Compound & Symmetry & Functional & Unit cell dimension a [Å] & Cell parameter along the b axis [Å] & Lattice parameter c [Å] \\
\hline
K2Cd2STe2 & C2/m & HSE06 hybrid DFT & 14.83 & 4.568 & 8.316 \\